{"formula": "ZrSi2C2Sn", "sg": "P3m1, no. 156", "xc": "PET-OMat-S (machine-learned potential)", "remark": "doubtful: it includes the strain energy of another functional's geometry", "formation enthalpy [eV atom⁻¹]": 0.1}
{"formula": "Heusler LiAg2In", "sg": "Fm-3m", "xc": "GGA-PBEsol", "formation enthalpy [eV atom⁻¹]": -0.2}
{"formula": "NbTa5N6", "sg": "R3, no. 146", "xc": "GGA-PBE", "formation enthalpy [eV atom⁻¹]": -1.0}
{"formula": "HgPbSSe", "sg": "R3m, no. 160", "xc": "LAK", "formation enthalpy [eV atom⁻¹]": -0.3}
{"formula": "RuIr2TaO8", "sg": "Cmm2", "xc": "GGA-PBE", "remark": "doubtful: it includes the strain energy of another functional's geometry", "formation enthalpy [eV atom⁻¹]": -1.3}
{"formula": "C9Si7", "sg": "Pm", "xc": "PET-MAD-S 1.6 (machine-learned potential)", "formation enthalpy [eV atom⁻¹]": 0.4}
{"formula": "YInGaSb3", "sg": "C2/m", "xc": "GGA-PBE", "formation enthalpy [eV atom⁻¹]": -0.2}
{"formula": "MgCdZn2O4", "sg": "Imm2", "xc": "PBE+D3", "remark": "doubtful: the cells may differ in a second way, such as a distortion that only some of them made, so their differences needn't come from the stated change", "formation enthalpy [eV atom⁻¹]": -1.7}
{"formula": "SnSi4C5", "sg": "I-4m2, no. 119", "xc": "BLYP", "remark": "doubtful: it includes the strain energy of another functional's geometry", "formation enthalpy [eV atom⁻¹]": 0.1}
{"formula": "NbTiN2", "sg": "P4/mmm, no. 123", "xc": "LAK", "remark": "doubtful: it includes the strain energy of another functional's geometry", "formation enthalpy [eV atom⁻¹]": -1.3}
{"formula": "GeSi5C6", "sg": "Cm, no. 8", "xc": "GGA-PBEsol", "formation enthalpy [eV atom⁻¹]": -0.2}
{"formula": "ReW3SSe7", "sg": "P3m1, no. 156", "xc": "PET-MAD-S 1.6 (machine-learned potential)", "remark": "doubtful: it includes the strain energy of another functional's geometry", "formation enthalpy [eV atom⁻¹]": -0.5}